Relaxed structures from a DFT study of these cases:
- an O vacancy with added H and F near the interface of amorphous SiO2 on amorphous InGaZnO4
- an O vacancy near the interface of amorphous SiO2 on amorphous InGaZnO4

They can include metastable forms and reference structures, such as a clean host or a free molecule. Learned potentials proposed many of the starting structures, and made any amorphous part.

A periodic cell (FGa20HIn20O149Si35Zn20, charge +2), relaxed in r2SCAN:
246
Lattice="11 0 0 0 11 0 0 0 26.3236" pbc="T T T"
Si 9.21 9.944 0.149
O 7.511 9.773 0.171
O 6.761 1.826 0.378
O 4.651 3.618 0.524
Zn 0.537 5.647 0.575
O 1.548 7.412 0.557
Ga 6.286 0.102 0.731
O 9.531 0.388 0.696
Zn 8.857 2.105 0.665
O 2.177 2.507 0.733
In 5.289 5.639 0.816
O 2.129 10.415 0.803
O 9.315 5.714 1.112
O 9.932 8.807 1.096
F 6.74 7.232 1.187
H 9.069 4.845 1.599
Ga 0.922 8.633 1.974
Zn 2.952 3.852 2.056
In 8.764 7.431 2.144
In 1.901 0.968 2.192
O 9.044 3.366 2.175
O 1.032 4.721 2.22
O 6.038 10.751 2.481
O 4.316 5.366 2.629
Zn 4.614 9.378 2.832
Ga 10.724 3.568 2.95
O 2.653 8.412 2.877
O 6.004 2.846 3.13
O 10.823 7.389 3.112
O 0.694 10.174 3.129
O 0.361 1.911 3.229
O 3.488 10.911 3.325
O 3.085 2.505 3.466
Zn 7.864 2.519 3.519
Zn 3.645 6.946 3.743
O 8.139 8.568 3.721
Ga 5.604 4.524 3.776
O 7.088 5.635 3.869
Zn 7.388 10.32 3.903
In 5.023 1.215 4.003
Zn 0.715 5.892 4.1
O 5.133 8.133 4.242
Ga 2.207 9.851 4.191
O 8.55 0.848 4.252
O 10.347 4.472 4.552
In 10.634 0.602 4.697
O 2.426 6.092 4.924
Zn 6.815 7.387 4.948
In 9.931 8.222 4.894
Ga 2.584 2.203 5.236
O 6.071 10.833 5.243
O 1.762 0.551 5.376
O 4.804 4.611 5.428
O 7.295 3.131 5.535
In 8.372 4.933 5.474
O 2.708 8.997 5.707
O 10.712 9.83 5.803
O 4.304 1.923 5.913
O 8.583 6.956 5.865
Zn 4.984 9.283 5.999
O 0.212 6.965 6.078
O 10.136 1.846 6.342
O 1.882 3.576 6.278
Ga 3.193 4.991 6.3
In 7.971 1.277 6.421
Zn 10.894 3.637 6.456
Ga 1.908 7.54 6.539
Ga 5.628 3.496 6.735
O 6.212 7.932 6.944
O 9.473 4.778 7.311
O 8.234 10.425 7.296
In 2.008 10.482 7.275
O 3.048 6.408 7.441
Ga 10.048 6.609 7.548
O 6.157 1.815 7.616
O 6.645 4.904 7.597
O 4.234 10.144 7.604
Ga 4.52 0.959 7.689
Zn 10.084 9.808 7.687
O 4.025 3.922 7.888
Ga 7.53 8.828 7.883
O 2.742 1.302 8.116
O 1.537 8.606 8.145
O 9.232 8.107 8.271
Zn 10.365 1.645 8.427
Zn 5.668 6.609 8.385
O 8.499 2.225 8.463
Ga 2.403 3.054 8.452
O 0.342 10.998 8.496
Ga 7.953 4.034 8.639
O 0.551 3.264 8.724
O 0.404 6.13 8.773
In 2.292 6.988 9.414
Ga 6.782 1.495 9.451
O 4.35 7.652 9.492
O 6.864 9.167 9.575
O 5.001 0.743 9.689
Ga 10.777 4.674 9.687
In 4.767 9.627 9.794
O 6.612 3.33 9.919
Zn 4.827 4.124 9.877
O 8.944 4.947 9.92
Zn 0.914 9.696 10.045
O 3.114 3.051 10.233
O 6.275 6.128 10.401
O 3.483 5.569 10.574
O 2.829 10.151 10.742
O 7.648 0.725 10.864
O 10.285 10.393 10.855
In 3.123 1.155 11.012
In 8.347 9.661 10.956
O 1.369 8.032 11.076
Ga 7.918 5.877 11.221
O 0.531 5.001 11.334
Ga 4.774 6.752 11.324
O 9.75 2.564 11.403
Zn 2.355 4.288 11.534
O 8.94 7.344 11.659
Ga 10.553 0.946 11.853
In 7.724 2.665 11.858
O 1.253 1.654 11.967
O 4.764 8.542 12.014
O 5.673 2.537 12.329
In 0.127 6.947 12.357
Zn 10.546 3.88 12.62
O 7.587 4.67 12.575
In 2.685 8.964 12.739
O 7.574 9.51 12.874
O 3.577 1.139 13.075
O 4.559 5.758 13.065
O 9.898 0.097 13.419
O 2.176 6.899 13.372
Si 5.089 1.567 13.531
O 2.448 4.2 13.457
Ga 5.742 9.227 13.527
O 5.912 0.165 13.635
O 10.212 5.545 13.641
Zn 8.498 7.914 13.57
O 10.395 8.434 13.692
O 1.349 10.212 13.733
Zn 7.886 0.221 13.836
In 5.941 4.255 13.9
Si 3.104 5.659 13.887
In 1.877 2.074 14.004
O 8.192 2.139 14.02
O 10.83 2.725 14.136
Si 10.82 9.931 14.143
O 6.591 7.755 14.372
O 4.048 9.238 14.487
O 5.095 2.563 14.776
Si 9.444 2.599 14.98
Si 9.734 5.505 15.188
O 8.622 6.698 15.391
O 9.067 4.078 15.534
O 6.342 5.316 15.548
O 3.406 5.683 15.474
Si 6.965 6.758 15.611
O 10.37 10.077 15.711
O 2.067 2.066 15.982
O 0.007 5.75 16.134
Si 4.016 9.723 16.056
O 9.706 1.602 16.22
O 5.352 10.619 16.224
O 7.877 10.816 16.382
O 2.709 10.557 16.477
Si 9.484 0.057 16.639
O 4.366 3.761 17.047
Si 3.564 5.139 16.997
O 6.614 7.449 17.024
Si 2.434 1.034 17.135
O 4.179 8.494 17.08
Si 6.488 0.212 17.181
O 6.288 1.806 17.363
O 2.065 4.969 17.613
Si 0.564 5.564 17.626
Si 5.219 7.526 17.848
Si 4.938 2.545 17.909
O 3.761 1.436 17.998
O 4.419 6.136 17.954
O 1.23 0.952 18.217
O 9.858 10.826 18.184
O 0.585 7.05 18.28
O 10.571 4.618 18.502
O 6.458 10.531 18.649
Si 10.876 0.759 19.046
O 10.052 2.135 19.303
O 5.692 8.088 19.304
O 5.342 3.113 19.388
O 2.618 8.173 19.603
Si 1.176 7.437 19.714
Si 10.325 3.646 19.762
Si 5.879 9.618 19.837
O 3.093 4.007 20.416
O 4.387 10.012 20.357
O 0.222 0.082 20.468
O 0.18 8.441 20.501
Si 4.679 3.88 20.62
O 1.38 6.088 20.578
O 0.618 3.586 20.72
O 9.108 4.206 20.724
O 5.208 5.406 20.825
Si 3.342 8.894 20.865
Si 1.773 4.621 21.083
O 6.816 9.769 21.143
Si 0.608 9.778 21.319
O 2.186 9.665 21.697
O 4.034 7.713 21.77
O 4.959 3.078 22.003
Si 4.993 6.444 22.035
Si 8.819 4.005 22.291
O 6.481 6.964 22.378
O 7.544 3.071 22.544
Si 6.767 10.388 22.646
O 6.076 0.847 22.698
O 1.942 4.756 22.691
O 10.837 9.838 22.727
Si 6.102 2.429 22.92
O 8.895 8.062 22.898
O 10.142 3.471 23.052
O 8.509 5.431 23.135
O 8.323 10.635 23.068
Si 7.811 6.938 23.231
O 4.403 5.606 23.338
Si 9.435 9.525 23.404
O 6.043 9.393 23.678
Si 2.969 5.038 23.879
O 5.781 2.785 24.478
Si 10.57 3.429 24.61
O 3.011 3.664 24.756
O 2.422 6.259 24.829
O 0.756 2.377 24.854
O 7.479 6.975 24.855
O 9.679 9.512 24.995
O 2.987 0.903 25.115
O 2.842 9.029 25.093
O 10.835 4.96 25.211
Si 2.283 2.363 25.436
O 9.163 3.12 25.394
In 8.625 5.228 25.457
In 6.046 8.521 25.473
Si 2.758 7.54 25.753
Si 3.15 10.456 25.876
Si 5.961 3.109 26.039
O 6.85 4.504 26.249
O 4.363 7.301 26.241
O 4.774 10.27 26.288

A periodic cell (FGa20HIn20O149Si35Zn20), relaxed in r2SCAN:
246
Lattice="11 0 0 0 11 0 0 0 26.3236" pbc="T T T"
Si 8.918 9.868 0.158
O 6.716 1.956 0.379
O 1.61 7.439 0.524
Zn 8.842 1.992 0.642
O 4.7 3.787 0.558
Ga 6.186 0.231 0.689
O 2.285 2.45 0.75
Zn 0.364 5.844 0.779
O 2.086 10.36 0.817
O 9.338 0.221 0.909
In 5.554 5.794 0.92
O 9.103 8.528 1.012
O 9.322 5.731 1.243
F 5.881 8.544 1.377
H 9.126 4.83 1.649
Zn 3.109 3.864 1.98
In 7.77 7.255 1.963
Ga 1.327 8.637 1.999
In 2.016 0.956 2.224
O 9.123 3.282 2.179
O 1.097 4.68 2.213
O 6.155 10.96 2.487
O 4.326 5.375 2.697
Zn 4.812 9.377 2.814
Ga 10.795 3.528 2.929
O 2.949 8.439 2.908
O 0.223 7.415 2.98
O 0.87 10.151 3.143
O 6.07 2.884 3.17
O 0.471 1.892 3.266
Zn 7.911 2.466 3.449
O 3.623 10.919 3.351
O 3.164 2.511 3.467
O 8.095 8.458 3.693
Ga 5.617 4.544 3.786
Zn 3.824 6.947 3.822
Zn 7.524 10.283 3.783
In 5.142 1.226 4.026
O 7.099 5.643 3.981
Zn 0.917 5.851 3.966
O 8.62 0.841 4.212
Ga 2.37 9.861 4.225
O 5.241 8.193 4.39
O 10.461 4.462 4.54
In 10.017 8.091 4.559
In 10.687 0.554 4.656
O 2.534 6.097 4.972
Zn 6.928 7.402 5.073
Ga 2.633 2.167 5.209
O 6.288 10.874 5.271
O 1.799 0.513 5.412
In 8.485 4.88 5.41
O 4.848 4.541 5.466
O 7.356 3.114 5.596
O 10.461 9.759 5.641
O 8.744 6.906 5.838
O 2.738 8.991 5.753
O 4.319 1.829 5.934
O 0.281 7.004 6.006
Zn 5.154 9.334 6.029
In 7.967 1.178 6.342
O 10.164 1.805 6.316
O 1.943 3.52 6.312
Ga 3.254 4.948 6.328
Zn 10.937 3.596 6.409
Ga 1.973 7.485 6.505
Ga 5.734 3.497 6.755
O 6.328 7.931 7.024
O 9.523 4.745 7.308
In 2.104 10.451 7.3
Ga 10.072 6.632 7.413
O 3.099 6.37 7.469
Zn 10.105 9.775 7.54
O 6.205 1.814 7.624
O 4.332 10.139 7.609
O 8.229 10.526 7.579
Ga 4.572 0.967 7.716
O 6.668 4.912 7.665
O 4.076 3.87 7.913
Ga 7.61 8.837 7.979
O 2.796 1.249 8.233
O 1.607 8.584 8.16
O 9.306 8.102 8.277
Zn 10.393 1.603 8.356
Ga 2.431 3.028 8.44
Zn 5.721 6.602 8.417
O 0.361 10.944 8.417
O 8.553 2.22 8.483
Ga 8.02 4.022 8.62
O 0.586 3.23 8.739
O 0.427 6.133 8.704
Ga 6.906 1.454 9.413
In 2.315 6.959 9.4
O 4.382 7.638 9.51
Ga 10.802 4.691 9.621
O 5.091 0.713 9.708
O 6.898 9.058 9.674
In 4.817 9.61 9.8
O 6.668 3.291 9.93
Zn 4.876 4.09 9.861
O 8.973 4.935 9.932
Zn 0.921 9.641 9.959
O 3.149 3.047 10.243
O 6.281 6.082 10.439
O 3.493 5.56 10.584
O 2.854 10.126 10.729
O 10.337 10.367 10.84
O 7.7 0.7 10.897
In 3.141 1.133 10.954
In 8.403 9.642 10.966
O 1.379 8.018 11.069
Ga 7.939 5.855 11.221
O 0.536 5.001 11.3
Ga 4.778 6.738 11.326
O 9.765 2.554 11.418
Zn 2.357 4.275 11.516
O 8.963 7.318 11.678
Ga 10.57 0.933 11.814
In 7.735 2.677 11.826
O 1.27 1.633 11.943
O 4.763 8.52 12.031
O 5.692 2.542 12.344
In 0.134 6.932 12.34
Zn 10.573 3.873 12.6
O 7.614 4.666 12.597
In 2.676 8.965 12.706
O 7.582 9.48 12.878
O 3.585 1.125 13.038
O 4.553 5.739 13.084
O 9.908 0.085 13.389
O 2.433 4.188 13.448
O 2.173 6.892 13.367
Si 5.087 1.553 13.519
Ga 5.736 9.216 13.525
O 5.912 0.15 13.613
Zn 8.502 7.893 13.577
Zn 7.891 0.227 13.735
O 10.254 5.528 13.657
O 10.403 8.421 13.69
O 1.353 10.205 13.749
In 5.938 4.229 13.886
Si 3.09 5.645 13.883
In 1.882 2.044 13.972
O 8.191 2.123 14.007
O 10.836 2.713 14.131
Si 10.817 9.923 14.133
O 6.571 7.747 14.384
O 4.032 9.244 14.482
O 5.074 2.538 14.774
Si 9.444 2.579 14.961
Si 9.728 5.484 15.185
O 8.603 6.672 15.366
O 9.058 4.057 15.519
O 6.324 5.29 15.54
O 3.356 5.675 15.479
Si 6.945 6.734 15.603
O 10.335 10.07 15.695
O 2.062 2.038 15.955
Si 4 9.722 16.048
O 9.693 1.591 16.211
O 10.956 5.739 16.184
O 5.324 10.637 16.208
O 7.853 10.811 16.419
O 2.689 10.539 16.502
Si 9.46 0.049 16.636
O 4.318 3.757 17.037
Si 3.515 5.134 17.001
O 6.603 7.408 17.028
Si 2.413 1.028 17.131
O 4.182 8.489 17.064
Si 6.454 0.218 17.182
O 6.259 1.813 17.362
O 2.02 4.966 17.631
Si 0.512 5.547 17.675
Si 5.202 7.51 17.843
Si 4.907 2.552 17.908
O 4.381 6.132 17.948
O 3.736 1.437 18
O 1.201 0.98 18.208
O 9.856 10.814 18.177
O 0.529 7.031 18.33
O 10.525 4.597 18.556
O 6.383 10.531 18.642
Si 10.858 0.753 19.052
O 10.01 2.112 19.329
O 5.671 8.075 19.294
O 5.318 3.139 19.372
O 2.566 8.144 19.642
Si 10.277 3.618 19.823
Si 1.121 7.415 19.769
Si 5.846 9.603 19.841
O 3.069 4.048 20.362
O 4.351 9.974 20.375
O 0.228 0.06 20.456
Si 4.652 3.904 20.611
O 1.303 6.059 20.622
O 0.131 8.426 20.552
O 0.602 3.536 20.732
O 9.073 4.167 20.799
O 5.207 5.416 20.827
Si 3.305 8.865 20.902
Si 1.747 4.588 21.091
O 6.823 9.765 21.107
Si 0.566 9.773 21.359
O 2.146 9.641 21.728
O 3.999 7.679 21.784
O 4.899 3.083 21.978
Si 4.985 6.43 22.066
Si 8.762 4.048 22.384
O 6.46 6.973 22.411
O 6.072 0.874 22.555
Si 6.713 10.394 22.614
O 7.455 3.152 22.65
O 1.943 4.661 22.684
O 10.777 9.888 22.746
Si 6.022 2.427 22.927
O 8.87 8.1 22.95
O 10.089 3.517 23.138
O 8.248 10.628 23.108
O 8.492 5.496 23.172
O 4.378 5.564 23.326
Si 7.776 6.985 23.305
Si 9.395 9.562 23.482
O 5.869 9.423 23.562
Si 2.935 5.037 23.883
O 5.571 2.622 24.473
Si 10.521 3.529 24.707
O 2.317 6.32 24.675
O 2.977 3.694 24.804
O 0.7 2.473 24.945
O 7.435 7.092 24.907
O 2.778 0.885 25.038
O 2.804 9.05 25.041
O 9.688 9.61 25.06
O 10.781 5.064 25.281
Si 2.237 2.381 25.45
In 5.848 8.65 25.42
O 9.162 3.163 25.51
In 8.624 5.345 25.58
Si 2.757 7.526 25.654
O 6.782 4.54 25.841
Si 3.049 10.478 25.832
Si 5.9 3.183 25.961
O 4.334 7.232 26.056
O 7.3 10.079 26.086
O 4.648 10.461 26.232

A periodic cell (FGa20HIn20O149Si35Zn20, charge +2), relaxed in r2SCAN:
246
Lattice="11 0 0 0 11 0 0 0 26.3236" pbc="T T T"
O 7.417 9.747 0.063
Si 9.091 9.879 0.13
O 6.736 1.819 0.368
O 4.618 3.597 0.513
Zn 8.862 2.075 0.621
Zn 0.395 5.608 0.617
Ga 6.271 0.095 0.69
O 9.446 0.319 0.657
O 2.146 2.524 0.708
In 5.23 5.639 0.733
O 1.548 7.55 0.665
O 2.174 10.491 0.767
O 9.473 5.915 0.946
O 9.68 8.774 1.201
F 6.604 7.226 1.257
Ga 0.407 8.607 1.868
Zn 3.003 3.826 2.02
H 2.762 8.043 1.955
In 2.007 0.974 2.165
O 9.095 3.164 2.197
O 1.081 4.681 2.222
In 8.564 7.09 2.277
O 6.159 10.723 2.462
O 4.429 5.308 2.627
O 3.134 8.266 2.821
Ga 10.746 3.494 2.885
Zn 4.882 9.318 2.929
O 6.092 2.775 3.123
O 10.817 7.289 3.12
O 0.785 9.982 3.07
O 0.46 1.844 3.241
O 3.587 10.826 3.286
O 3.171 2.451 3.428
Zn 7.941 2.384 3.497
Ga 5.748 4.468 3.723
O 7.247 5.617 3.788
O 8.185 8.467 3.768
Zn 3.911 6.788 3.901
Zn 7.491 10.24 3.906
In 5.093 1.162 3.992
Zn 0.81 5.799 4.038
Ga 2.296 9.801 4.12
O 8.627 0.754 4.311
O 5.29 8.062 4.378
O 10.44 4.382 4.531
In 10.706 0.575 4.719
O 2.504 6.03 4.909
In 9.999 8.157 4.887
Zn 6.939 7.335 5.093
Ga 2.646 2.152 5.198
O 6.141 10.774 5.221
O 1.842 0.475 5.317
O 4.92 4.603 5.386
In 8.511 4.837 5.415
O 7.364 3.09 5.532
O 2.759 8.908 5.607
O 10.765 9.784 5.784
O 4.367 1.886 5.882
O 8.685 6.85 5.896
O 0.278 6.891 6.05
Zn 5.091 9.245 6.043
O 1.956 3.523 6.249
Ga 3.285 4.928 6.294
In 8.039 1.228 6.44
O 10.212 1.796 6.367
Zn 10.978 3.584 6.465
Ga 1.978 7.466 6.489
Ga 5.716 3.469 6.712
O 6.31 7.899 7.025
In 2.069 10.418 7.231
O 9.538 4.703 7.308
O 3.137 6.365 7.417
O 8.303 10.393 7.35
Ga 10.099 6.549 7.518
O 6.212 1.773 7.601
O 6.691 4.866 7.612
O 4.273 10.109 7.583
Ga 4.566 0.93 7.671
Zn 10.161 9.744 7.677
O 4.085 3.869 7.854
Ga 7.613 8.802 7.966
O 2.781 1.262 8.061
O 1.599 8.547 8.07
O 9.313 8.055 8.274
Zn 10.421 1.588 8.444
Ga 2.455 3.009 8.431
Zn 5.72 6.572 8.415
O 8.552 2.182 8.474
O 0.418 10.94 8.486
Ga 8.013 3.999 8.631
O 0.605 3.219 8.721
O 0.468 6.076 8.741
Ga 6.827 1.467 9.445
In 2.332 6.969 9.383
O 4.382 7.642 9.499
O 6.916 9.146 9.636
O 5.036 0.717 9.67
Ga 10.822 4.64 9.675
In 4.811 9.608 9.819
O 6.657 3.3 9.914
Zn 4.875 4.099 9.866
O 8.988 4.94 9.907
Zn 0.952 9.705 10.058
O 3.159 3.024 10.211
O 6.301 6.104 10.404
O 3.521 5.544 10.555
O 2.865 10.145 10.756
O 10.318 10.418 10.847
O 7.665 0.712 10.884
In 3.159 1.147 11.029
O 1.392 8.025 11.043
In 8.391 9.671 11.011
Ga 7.954 5.862 11.212
O 0.563 4.991 11.324
Ga 4.796 6.736 11.324
O 9.771 2.568 11.4
Zn 2.386 4.268 11.514
O 8.961 7.337 11.663
Ga 10.582 0.96 11.865
In 7.74 2.651 11.861
O 1.284 1.664 11.967
O 4.791 8.531 12.017
O 5.681 2.533 12.326
In 0.148 6.946 12.337
Zn 10.564 3.888 12.613
O 7.611 4.66 12.569
In 2.704 8.96 12.741
O 7.605 9.499 12.92
O 3.592 1.136 13.092
O 4.576 5.75 13.062
O 9.912 0.095 13.414
O 2.468 4.193 13.443
O 2.195 6.893 13.351
Si 5.108 1.564 13.536
Ga 5.758 9.22 13.537
O 5.928 0.16 13.624
O 10.228 5.551 13.632
Zn 8.517 7.888 13.585
O 10.416 8.429 13.681
O 1.361 10.208 13.731
Zn 7.898 0.213 13.884
In 5.964 4.251 13.898
Si 3.118 5.653 13.879
In 1.896 2.082 14.014
O 8.206 2.134 14.018
O 10.844 2.725 14.124
Si 10.832 9.926 14.141
O 6.582 7.739 14.379
O 4.055 9.244 14.484
O 5.123 2.559 14.78
Si 9.459 2.599 14.972
Si 9.745 5.506 15.178
O 8.625 6.695 15.38
O 9.079 4.079 15.521
O 3.402 5.678 15.468
O 6.353 5.301 15.554
Si 6.965 6.749 15.617
O 10.359 10.072 15.705
O 2.047 2.058 15.996
O 0.011 5.754 16.128
Si 4.017 9.732 16.053
O 9.722 1.603 16.211
O 5.345 10.644 16.213
O 7.87 10.841 16.366
O 2.704 10.556 16.482
Si 9.483 0.062 16.634
O 4.35 3.76 17.047
Si 3.552 5.141 16.997
O 6.619 7.434 17.034
O 4.195 8.502 17.069
Si 6.479 0.227 17.179
Si 2.42 1.028 17.15
O 6.276 1.817 17.383
O 2.053 4.973 17.611
Si 0.554 5.577 17.628
Si 4.92 2.551 17.924
O 4.407 6.143 17.948
Si 5.218 7.527 17.85
O 3.749 1.436 18.007
O 1.22 0.935 18.238
O 9.84 10.837 18.182
O 0.586 7.073 18.256
O 10.543 4.649 18.504
O 6.45 10.523 18.634
Si 10.851 0.77 19.055
O 10.039 2.156 19.289
O 5.678 8.093 19.307
O 5.308 3.13 19.401
O 2.602 8.23 19.586
Si 1.177 7.462 19.692
Si 10.281 3.671 19.763
Si 5.874 9.623 19.837
O 3.033 3.944 20.438
O 4.388 10.032 20.369
O 0.158 0.087 20.485
O 1.415 6.103 20.526
O 0.164 8.439 20.492
Si 4.622 3.871 20.64
O 0.563 3.627 20.73
O 9.056 4.215 20.723
O 5.091 5.414 20.844
Si 3.315 8.935 20.866
Si 1.74 4.637 21.079
O 6.833 9.783 21.126
Si 0.561 9.778 21.325
O 2.146 9.701 21.688
O 3.989 7.744 21.768
O 4.924 3.077 22.018
Si 4.924 6.463 22.05
Si 8.782 3.991 22.296
O 6.438 6.929 22.362
O 7.512 3.046 22.522
Si 6.723 10.367 22.642
O 6.061 0.838 22.688
O 1.882 4.823 22.684
O 10.773 9.794 22.727
Si 6.074 2.418 22.919
O 8.842 7.996 22.926
O 10.112 3.437 23.025
O 8.458 5.39 23.175
O 8.258 10.555 23.169
Si 7.742 6.882 23.259
O 4.317 5.677 23.38
Si 9.393 9.447 23.44
O 5.902 9.374 23.596
Si 2.869 5.119 23.9
O 5.749 2.776 24.473
Si 10.55 3.405 24.583
O 0.732 2.335 24.814
O 2.934 3.747 24.776
O 2.296 6.346 24.843
O 7.352 6.944 24.862
O 9.678 9.387 25.033
O 3.006 0.969 25.058
O 2.796 9.091 25.059
O 10.876 4.905 25.175
Si 2.248 2.397 25.409
O 9.141 3.105 25.368
In 5.951 8.518 25.394
In 8.64 5.225 25.546
Si 2.678 7.622 25.749
Si 3.154 10.524 25.823
Si 5.942 3.099 26.032
O 6.814 4.498 26.244
O 4.274 7.329 26.234
O 4.767 10.304 26.225

A periodic cell (FGa20HIn20O149Si35Zn20, charge +2), relaxed in r2SCAN:
246
Lattice="11 0 0 0 11 0 0 0 26.3236" pbc="T T T"
O 7.547 9.739 0.178
Si 9.234 9.871 0.193
O 6.921 1.781 0.259
O 4.777 3.453 0.461
O 1.947 7.18 0.459
Zn 8.97 2.049 0.625
In 5.235 5.51 0.62
Zn 0.446 5.628 0.634
Ga 6.353 0.11 0.688
O 9.633 0.313 0.688
O 2.198 10.564 0.75
O 2.187 2.644 0.778
O 9.521 5.935 1.01
F 6.634 7.108 1.195
H 2.17 7.63 1.34
O 9.803 8.76 1.276
In 1.89 1.016 2.152
O 9.032 3.159 2.214
Zn 2.824 3.92 2.173
O 0.976 4.784 2.337
In 8.515 7.098 2.327
Ga 0.304 8.693 2.354
O 4.265 5.351 2.507
O 6.195 10.952 2.478
O 2.094 8.212 2.797
Ga 10.633 3.591 2.947
O 6.003 2.894 3.163
Zn 5.05 9.521 3.205
O 0.601 10.308 3.211
O 3.501 10.768 3.212
O 0.458 2.008 3.332
O 10.475 7.34 3.379
O 3.125 2.458 3.475
Zn 7.836 2.466 3.523
Zn 3.439 6.918 3.573
Ga 5.59 4.599 3.687
O 7.137 5.675 3.789
O 7.961 8.526 3.791
In 4.959 1.25 3.917
Zn 7.446 10.358 4.001
Ga 2.206 9.791 4.08
Zn 0.578 5.902 4.196
O 4.974 7.915 4.166
O 8.546 0.853 4.411
O 10.258 4.44 4.604
In 10.676 0.644 4.739
O 2.347 6.087 4.909
Zn 6.676 7.358 4.998
O 5.75 10.548 4.998
In 9.682 8.276 5.113
Ga 2.589 2.192 5.253
O 1.821 0.523 5.366
O 4.833 4.669 5.38
In 8.335 4.927 5.507
O 7.288 3.124 5.584
O 2.675 8.945 5.628
O 10.728 9.835 5.844
O 4.355 1.945 5.896
O 8.409 6.925 5.999
Zn 4.776 9.153 6.049
O 0.106 6.963 6.133
O 1.9 3.588 6.268
Ga 3.206 5.017 6.25
O 10.227 1.85 6.422
In 8.098 1.361 6.538
Zn 10.905 3.673 6.47
Ga 1.83 7.526 6.511
Ga 5.62 3.469 6.684
O 6.104 7.925 6.961
O 8.193 10.345 7.091
In 1.957 10.477 7.249
O 9.459 4.771 7.354
O 2.99 6.405 7.416
O 6.178 1.741 7.623
O 6.63 4.878 7.602
Ga 10.008 6.597 7.64
O 4.157 10.134 7.629
Ga 4.503 0.941 7.671
Zn 10.039 9.84 7.721
O 4.045 3.934 7.857
Ga 7.467 8.825 7.853
O 2.72 1.324 8.044
O 1.52 8.601 8.117
O 9.183 8.134 8.289
Ga 2.422 3.074 8.423
Zn 5.66 6.56 8.393
Zn 10.424 1.677 8.52
O 8.533 2.224 8.512
O 0.328 10.989 8.534
O 0.576 3.295 8.735
Ga 7.944 4.029 8.659
O 0.373 6.153 8.841
In 2.291 6.991 9.399
Ga 6.715 1.483 9.483
O 4.347 7.635 9.481
O 6.844 9.237 9.541
O 4.945 0.742 9.691
Ga 10.775 4.667 9.723
In 4.733 9.615 9.796
O 6.597 3.32 9.919
Zn 4.82 4.115 9.858
O 8.94 4.931 9.945
Zn 0.902 9.684 10.066
O 3.114 3.039 10.211
O 6.288 6.136 10.402
O 3.486 5.555 10.558
O 2.812 10.141 10.746
O 7.628 0.715 10.859
O 10.271 10.381 10.877
In 3.107 1.149 11.015
In 8.328 9.655 10.961
O 1.373 8.017 11.074
Ga 7.918 5.865 11.243
Ga 4.774 6.737 11.319
O 9.761 2.54 11.411
O 0.542 4.979 11.36
Zn 2.369 4.272 11.53
O 8.944 7.334 11.662
Ga 10.56 0.924 11.889
In 7.738 2.635 11.878
O 1.255 1.649 11.981
O 4.771 8.534 11.998
O 5.683 2.505 12.32
In 0.139 6.928 12.365
Zn 10.564 3.854 12.639
O 7.586 4.643 12.578
In 2.695 8.947 12.739
O 7.587 9.501 12.889
O 4.566 5.739 13.047
O 3.581 1.109 13.069
O 9.902 0.074 13.448
O 2.187 6.88 13.366
Si 5.093 1.539 13.521
O 2.464 4.179 13.454
Ga 5.752 9.203 13.523
O 5.92 0.144 13.642
O 10.225 5.524 13.649
Zn 8.515 7.902 13.573
O 10.412 8.414 13.7
O 1.361 10.201 13.718
Zn 7.891 0.193 13.916
In 5.936 4.232 13.896
Si 3.117 5.641 13.881
In 1.9 2.058 14.026
O 8.208 2.122 14.04
O 10.846 2.696 14.147
Si 10.842 9.91 14.153
O 6.596 7.706 14.334
O 4.061 9.199 14.48
O 5.079 2.543 14.759
Si 9.462 2.58 15.001
Si 9.754 5.494 15.2
O 8.633 6.682 15.382
O 6.366 5.28 15.54
O 3.437 5.668 15.461
O 9.1 4.062 15.553
Si 6.975 6.73 15.589
O 10.428 10.056 15.727
O 2.059 2.034 16.007
O 0.022 5.766 16.144
Si 4.038 9.678 16.053
O 9.729 1.579 16.236
O 5.402 10.532 16.213
O 7.924 10.774 16.346
O 2.748 10.54 16.464
Si 9.529 0.029 16.649
O 4.386 3.728 17.006
Si 3.594 5.11 16.984
O 6.618 7.441 16.986
O 4.172 8.447 17.076
Si 6.53 0.162 17.156
Si 2.463 1.002 17.151
O 6.319 1.758 17.28
O 2.093 4.945 17.586
Si 0.594 5.544 17.629
Si 5.237 7.497 17.837
Si 4.99 2.516 17.858
O 4.458 6.096 17.943
O 3.808 1.413 17.983
O 1.278 0.883 18.25
O 9.889 10.785 18.193
O 0.631 7.014 18.316
O 10.61 4.565 18.475
O 6.52 10.51 18.633
Si 10.915 0.697 19.076
O 10.094 2.078 19.315
O 5.468 3.103 19.301
O 5.741 8.064 19.276
O 2.683 8.145 19.616
Si 10.399 3.594 19.747
Si 1.254 7.385 19.745
Si 5.96 9.584 19.827
O 3.219 3.965 20.306
O 4.474 9.985 20.363
O 0.249 0 20.492
Si 4.805 3.862 20.543
O 0.743 3.5 20.627
O 1.49 6.018 20.57
O 0.264 8.364 20.571
O 9.233 4.191 20.738
O 5.316 5.392 20.756
Si 3.425 8.867 20.871
Si 1.895 4.529 21.007
O 6.937 9.707 21.106
Si 0.678 9.72 21.368
O 4.144 7.681 21.748
O 2.269 9.636 21.707
O 5.096 3.042 21.905
Si 5.116 6.412 21.987
Si 8.942 3.969 22.306
O 6.605 6.918 22.342
O 7.677 3.009 22.509
O 6.212 0.803 22.584
O 2.083 4.579 22.612
Si 6.869 10.332 22.611
Si 6.222 2.38 22.835
O 10.931 9.78 22.794
O 9.01 7.981 22.908
O 10.275 3.437 23.045
O 8.407 10.532 23.123
O 8.604 5.367 23.161
Si 7.913 6.863 23.239
O 4.518 5.546 23.262
Si 9.529 9.428 23.463
O 6.067 9.38 23.621
Si 3.035 5.096 23.777
O 5.851 2.709 24.381
O 2.452 6.493 24.414
Si 10.713 3.447 24.604
O 0.92 2.406 24.829
O 7.547 6.948 24.842
O 3.062 3.892 24.878
O 2.925 9.14 25.071
O 9.741 9.361 25.07
O 3.184 1.065 25.17
O 0.003 4.968 25.178
O 9.325 3.128 25.416
In 6.162 8.501 25.409
Si 2.411 2.496 25.484
Si 2.934 7.577 25.486
In 8.753 5.235 25.578
Si 6.087 3.039 25.932
Si 3.259 10.568 25.877
O 4.498 7.224 25.953
O 6.9 4.475 26.119
O 4.868 10.285 26.263
